Calculated properties

HfTiBS [R3m] / DFT-r2SCAN / electrical resistivity at 300 K: 34.8 uOhm cm
YPtSn [P63mc] / r2SCAN+SOC / V/N: 22.1 Å³/atom
Mg4RhNi [I422] / DFT-r2SCAN / Drude plasma energy ħω_p averaged over directions: 5.690 eV / ωp (basal plane): 6.201 eV / free-carrier plasma energy in the c direction: 4.497 eV / direction-averaged ρλ: 12.06 10⁻¹⁶ Ω m² / in-plane ρλ product: 10.28 10⁻¹⁶ Ω m² / ρλ figure of merit for c-axis transport: 18.50 10⁻¹⁶ Ω m²
WNi3 [Pm-3n] / MS1 / formation enthalpy: -0.04 eV per atom
LaInSe2 [Amm2] / DFT (LDA) / calculated energy band gap: 0.00 eV
Ge3Si2C [I-4m2], -1% biaxial strain in the (001) plane / DFT-PBEsol / DOS near EF (about ±0.2 eV): 0.058 states/eV per atom / energy difference ΔE with respect to the unstrained lattice: 2.105 meV/atom / average of the two in-plane principal stresses (tension taken as positive): -1.859 GPa
ordered Cd0.25Hg0.75Se [I-42m] / DFT-HSE06 / calculated energy band gap: 0.21 eV
In6NP4As [R3], +1% biaxial strain in the (0001) plane / DFT-r2SCAN / V/N: 24.4 Å³/atom